At the DFT-PBE level, a neutral B interstitial in C15 CaPt2 in Fd-3m (24-atom cell, Ca-rich) shows an energy of formation of 1.74 eV.
At the DFT-PBE level, YAl₃P₃N in No. 8 shows an electron effective mass m* of 0.49 m₀.
At the DFT-PBE level, a neutral Ta vacancy (site 2 of 2) in Ta3Nb2C5 in R-3m (40-atom cell) shows a mean radial shift ⟨Δr⟩ of the defect's first neighbours (negative if inward) of 0.044 Å and a max. displacement of host atoms of 0.095 Å.
According to DFT (LDA), a (010) slab of Ni₂AuAg in No. 12 (8.3 Å thick layer) has an electron work function of 4.70 eV.
At the AM05 level, a neutral missing Ca atom in CaMgO₄ in No. 14 (supercell size: 24 atoms, reference: pure elements) (remark: doubtful: it includes the strain energy of another functional's geometry) shows an energy of formation of 8.03 eV.
According to PET-MAD-S 1.6 (machine-learned potential), YScF6 in Fm-3m has an enthalpy of formation of -4.35 eV per atom.
At the PBE+D3(BJ) level, a sheet of HfO2 in P-3m1 (3 layers) shows an ionization potential of 7.84 eV.
According to PET-OMat-S (machine-learned potential), Zn₃Ti₂Ge₃ in No. 12 has an enthalpy of formation of -0.22 eV per atom.
At the DFT-PBEsol level, Sc₂AlInN₄ in No. 25 shows a volume per atom of 10.9 Å^3/atom.
At the DFT-PBEsol level, a neutral missing Al atom (site 1 of 3) in InAl₃N₄ in No. 8 (32-atom supercell) shows a mean radial shift ⟨Δr⟩ of the defect's first neighbours (negative if inward) of 0.283 Å and a max. displacement of host atoms of 0.345 Å.
According to DFT (r2SCAN), an atomically thin sheet of Pt₄Se₃STe₄ has an average nearest-neighbor distance of 2.558 Å, a thickness d from the bottommost to the topmost atom of 2.749 Å, a lattice constant a of 7.657 Å, a mean bond length at the Se site for 3-fold coordination of 2.579 Å and a mean bond length at the S site for 3-fold coordination of 2.479 Å.
At the SevenNet-l3i5 (machine-learned potential) level, a (100) slab of Co₂Cu in No. 139 (6.4 Å thick layer) shows a γ_surf of 2.53 J m⁻².
At the DFT (r2SCAN) level, Cr2GaC MAX phase in P63/mmc shows a density of states within about 0.4 eV of the Fermi energy of 0.820 states/eV per atom.
According to PW91, a thin (101̄0)-oriented layer of MnZnTe₂ (thickness of about 11 Å, with substitution of the outermost Te by S) has a density of states within about 0.2 eV of the Fermi energy of 0.482 states/eV per atom, a degree of spin polarisation around EF of 23.32 % and a maximum spin magnetic moment on a single atom of 3.944 μB.
At the PBE+D3(BJ) level, HfSnSe₄ in No. 8 shows a lattice constant a of 6.535 Å, a cell length b of 3.777 Å, a unit-cell parameter c of 12.29 Å, a crystallographic density Dx of 6.711 g/cm3, an average nearest-neighbor distance of 2.695 Å and a mean bond length at the Se site for 3-fold coordination of 2.696 Å.
At the DFT (r2SCAN) level, a Sn substitutional on Sb (next to 4 Al) in GaAl₃PSb₂As in No. 6 (substituted fraction x = 1/8) shows a calculated maximum gap around the Fermi energy of 0.678 eV and a calculated gap between the highest occupied and lowest unoccupied levels of 0.000 eV.